Calculated properties

According to r²SCAN, HfCr2Ga4 [#139] has a Curie-Weiss temperature θCW of -609 K.
At the r²SCAN level, TiV2Al [#216] shows a Curie-Weiss temperature θCW of 235 K.
According to r²SCAN, TaVMn4 [F-43m] has a Curie-Weiss temperature θCW of -1950 K.
According to r²SCAN, FeCo2Al3 [#123] (remark: The state that began with all its spins parallel has moments of quite other sizes, and lies 19 meV per spin above this order in r2SCAN, which is far more than in the model. So its spins don't follow the model, and none of these values can be relied on) has a Curie-Weiss temperature θCW of 3560 K.
At the r²SCAN level, Co3Te4 [C2/m] shows a Curie-Weiss temperature θCW of 5.7 K.
At the r²SCAN level, Ta8Mn [#139] shows a Curie-Weiss temperature θCW of 585 K.
According to r²SCAN, VNiZn [Pmmn] (remark: The state that began with all its spins parallel has moments of quite other sizes, and lies 2.3 meV per spin above this order in r2SCAN, which is far less than in the model. So its spins don't follow the model, and none of these values can be relied on) has a Curie-Weiss temperature θCW of -56 K.
At the r²SCAN level, NbMnFeGe [F-43m] (remark: With all its spins parallel, the crystal lies 34 meV per spin above this order in r2SCAN, which is far less than in the model. So its spins don't follow the model, and none of these values can be relied on) shows a Curie-Weiss temperature θCW of -146 K.
According to r²SCAN, HfZr3Co2 [#42] has a Curie-Weiss temperature θCW of -38 K.
At the r²SCAN level, Hf3Co2NiGa3 [#189] shows a Curie-Weiss temperature θCW of 152 K, a magnon band width of 576 meV, a spin-wave velocity vsw (maximum) of 140 km/s and a velocity of the slowest spin waves of 66 km/s.
At the r²SCAN level, Co3Ga2Al [#123] shows a Curie-Weiss temperature θCW of -137 K.
According to r²SCAN, elemental manganese (Mn) [#229] has a Curie-Weiss temperature θCW of -1450 K.
At the r²SCAN level, Ta6MoFe [#139] shows a Curie-Weiss temperature θCW of 26 K.
At the r²SCAN level, VRhPt [C2/m] shows a Curie-Weiss temperature θCW of -26 K.
At the r²SCAN level, Ba2IrO4 [I4/mmm] shows a Curie-Weiss temperature θCW of 238 K.
At the r²SCAN level, Zr4V4Ni3Ru [#38] shows a Curie-Weiss temperature θCW of 197 K.
According to r²SCAN, Sr2YCu2CoO7 [#69] has a Curie-Weiss temperature θCW of 133 K.
At the r2SCAN+U level, EuZnAsF [#129] shows a Curie-Weiss temperature θCW of -1.9 K.
According to r²SCAN, MnCo [#74] has a Curie-Weiss temperature θCW of 605 K.
At the r²SCAN level, LaSc5 [#155] shows a Curie-Weiss temperature θCW of 31 K.
According to r²SCAN, Mn3InI8 [#166] has a Curie-Weiss temperature θCW of -0.87 K.
At the r²SCAN level, Mn2Ga [#139] (remark: With all its spins parallel, the crystal lies 23 meV per spin above this order in r2SCAN, which is far more than in the model. So its spins don't follow the model, and none of these values can be relied on) shows a Curie-Weiss temperature θCW of -1590 K. When Mn2Ga (h) is measured, the Curie-Weiss temperature is -953 K (1113 to 1163 K).
At the r²SCAN level, Co2Te2BrCl [#25] shows a Curie-Weiss temperature θCW of 30 K.
According to r²SCAN, Sc3Fe [Cmcm] has a Curie-Weiss temperature θCW of 116 K, a magnon band width of 309 meV and a spin-wave velocity vsw (maximum) of 80 km/s.